Computed values

Compound, Space group, Case, Method, Result
tetragonal NbVZn6, #123, under biaxial strain of +3% in the (001) plane, DFT (PBE), electronic DOS in a window of about ±0.2 eV centered on the Fermi energy 0.473 states/eV per atom; strain energy 13.24 meV per atom; average of the two in-plane principal stresses (tension taken as positive) 4.798 GPa
hexagonal cobalt(II) telluride (CoTe), #194, P = 2 GPa, DFT (PBEsol), electronic DOS in a window of about ±0.2 eV centered on the Fermi energy 0.715 states/eV per atom; average electron speed at the Fermi level 3.858 10⁵ m/s